Computed values

compound  symmetry  theory  transverse sound velocity v$_{t}$ of the polycrystalline aggregate [km/s]  Θ$_{D}$ (elastic) [K]
orthorhombic copper zinc aluminum telluride CuZn$_{2}$AlTe$_{4}$  Aem2, No. 39  SevenNet-0 (machine-learned potential)  1.768  192.8
MoN  Pnma  r2SCAN  4.959  757.0